First-principles data

reaction Co(iPr-amd)* → Co* + iPr-amd* on Co(0001), iPr-amd: N,N'-diisopropylacetamidinate
functional: r2SCAN+rVV10//rev-vdW-DF2
remark: this method puts whole depositions too far uphill
ΔrE for separately adsorbed species: 0.10 eV

a free-standing (001) film of 6 cation layers cut from polar orthorhombic (Pca21) HfO2, polar axis c, 1×2 cell, with 3 × (OH⁻ added on the positive face and H⁺ added on the negative face) per 52 Å² cell
functional: r2SCAN+rVV10
remark: not checked against measurements
polymorph energy of the bulk from which the slab was cut, measured from the monoclinic (P21/c) bulk: 44.8 meV per cation

ZrO2, tetragonal, S.G. P42/nmc, 6.25% of cation sites occupied by Ti, in-plane lattice fixed to the polar phase's (111) plane at -2% biaxial strain, most stable orientation of this phase, one Zr30Ti2O64 special quasirandom structure
functional: GGA-PBEsol
remark: the same calculation in r2SCAN+rVV10 missed its lab check
energy referenced to the polar Pca21 film: -4.9 meV per formula unit

free pair of neutral hydrogen and tellurium atoms, lowest-lying state found, unrestricted orbitals
functional: scalar-relativistic r2SCAN
⟨S^2⟩ at 0.05 Å separation: 0.76
⟨S^2⟩ at 0.07 Å separation: 0.76
⟨S^2⟩ at 0.1 Å separation: 0.76
⟨S^2⟩ at 0.125 Å separation: 0.76
⟨S^2⟩ at 0.15 Å separation: 0.76
⟨S^2⟩ at 0.2 Å separation: 0.76

the gas-phase dissociative electron attachment e⁻ + YMeCl2 → YMeCl⁻ + Cl
functional: PBE0-D3(BJ)//ωB97X-D3(BJ)
remark: not checked against measurements
Eth (thermochemical, 0 K): 4.20 eV

SiH(NMe2)3 adsorbed on Ge(100)-(2×1), with one H on each dimer atom, intact molecule, surface coverage 0.78 nm^-2
functional: r2SCAN+rVV10
substrate deformation energy E_def,sub: 0.01 eV
adsorbate deformation energy: 0.03 eV
interaction energy between the deformed adsorbate and the deformed surface: -0.65 eV
nonlocal correlation contribution to the adsorption energy (dispersion): -0.51 eV

gaseous As(NH2), name: amidoarsenic
functional: CCSD(T)//ωB97X-D3(BJ)
remark: not checked against measurements
VDE of the anion: 0.73 eV

AlN, C atom occupying a N lattice site (C_N), charge-neutral paramagnetic centers with 1 unpaired electron, N_def = 1×10^20 cm^-3
functional: HSE06 (partly with r2SCAN force constants) + T-matrix and Boltzmann transport
remark: the same calculation in r2SCAN missed its lab check; leaves out scattering by the defect's spin or reorientation; from a small supercell, whose images affect the defect strongly
average defect scattering rate of 2 THz phonons from the force-constant difference alone: 2.9 ns⁻¹
average defect scattering rate of 3 THz phonons from the force-constant difference alone: 18 ns⁻¹
average defect scattering rate of 4 THz phonons from the force-constant difference alone: 69 ns⁻¹
average defect scattering rate of 6 THz phonons from the force-constant difference alone: 130 ns⁻¹
average defect scattering rate of 8 THz phonons from the force-constant difference alone: 75 ns⁻¹
average defect scattering rate of 12 THz phonons from the force-constant difference alone: 51 ns⁻¹